Ca2 Mg1 Pd2 (Immm), (100) surface plane, thickness t = 10.8 Å by DFT-HSE06 => electron work function 3.1 eV
Co3 Ta1 (P6<sub>3</sub>/mmc), (0001) surface plane, thickness t = 8.2 Å by DFT-r2SCAN => average nearest-neighbor distance 2.485 Å, z<sub>max</sub> − z<sub>min</sub> of the slab's atomic positions 6.224 Å, smallest interatomic separation 2.452 Å
chalcopyrite copper aluminum disulfide, Te<sub>Al</sub> center, site fraction 1/8 by RS-DDH (remark: doubtful: a missing or small moment may come from starting with too little spin, or none) => calculated largest energy gap near the Fermi level 0.683 eV, calculated gap between the highest occupied and lowest unoccupied levels 0.000 eV, net spin magnetisation per cell 0.000 Bohr magnetons, maximum atom-resolved spin moment 0.000 Bohr magnetons [experimental value: undoped CuAlS2 (chalcopyrite, I-42d): band gap = 3.5 eV]
Cu2 Pd2 Sn1 (C2/m), (100) surface plane, thickness t = 12.6 Å by DFT-r2SCAN => average nearest-neighbor distance 2.547 Å, z<sub>max</sub> − z<sub>min</sub> of the slab's atomic positions 11.20 Å, smallest interatomic separation 2.376 Å
Pd1 Pt2 (I4/mmm), neutral V<sub>Pt</sub> center, 27-atom supercell by r2SCAN+SOC => DOS near E<sub>F</sub> (about ±0.4 eV) 1.370 states/eV per atom
Al4 As1 Ga1 P4 (Cm), neutral V<sub>P</sub> center (site 1 of 4), 30-atom supercell by DFT-r2SCAN => net spin magnetisation per cell 0.999 Bohr magnetons, maximum atom-resolved spin moment 0.062 Bohr magnetons
Al3 Si2 Y2 (C2/m), (100) surface plane, thickness t = 14.9 Å by DFT-HSE06 (remark: doubtful: it includes the strain energy of another functional's geometry) => surface formation energy 1.3 J/m2
CaTiNbIr2 (I-4m2), Ba substituting for Ca, 1 in 5 by DFT-r2SCAN => a-axis lattice constant 4.382 Å, c-axis lattice parameter 10.58 Å, average nearest-neighbor distance at the 16-coordinate dopant site 3.424 Å, relative change in mean atomic volume 1.487 %
Pt5 Sb1 Sc1 (P4/mmm) by DFT-r2SCAN (remark: doubtful: the average over energy may be far from the value at the Fermi level itself, and can even change the other way) => DOS near E<sub>F</sub> (about ±0.4 eV) 0.231 states/eV per atom
Mo11 V1 (Immm), (001) surface plane, thickness t = 13.2 Å by HSEsol => electron work function 4.7 eV
Be1 Cl3 Cs1 (C2/m), (110) surface plane, thickness t = 7.0 Å by HSE12 => calculated band gap 6.7 eV
Mg2 Nb1 O6 Sc1 (R3), P<sub>O</sub> center (site 1 of 2), site fraction 1/24 by DFT-HSE06 => substitution energy 8.0 eV
Al5 Ba1 Ni1 Pt1 (Imm2), (100) surface plane, thickness t = 6.2 Å by DFT-HSE06 => calculated band gap 0.0 eV
Ga6P3As2Sb (Pm), neutral P vacancy (site 2 of 3), 24-atom cell, from the pure elements by DFT-PBEsol => energy of formation 2.8 eV
La1 Mo1 O4 (I4<sub>1</sub>/amd) by DFT-r2SCAN => formation energy from the elements -2.8 eV per atom
Al3 Mn1 Ni2, (110) surface slab, ≈8 Å thick, Al → Zn substitution at the outermost Al sites by DFT-HSE06 => DOS near E<sub>F</sub> (about ±0.2 eV) 0.293 states/eV per atom, maximum atom-resolved spin moment 4.155 Bohr magnetons